DD-PBE0 on HSE06 geometries gives sulfur substituting for oxygen in HfO4Zr (Pc) (polar orthorhombic phase, Hf and Zr in alternate (001) planes, charge +1, spin 1/2, on the O site with 2 Hf and 1 Zr at a mean 2.11 Å, about C1 symmetry, nucleus: Hf with 6 O at 2.03 to 2.25 Å and 1 S at 2.37 Å, 2.37 Å from the atom with the most spin) (remark: this charge is never the stable one) a local spin population from Voronoi analysis of -0.009 electrons.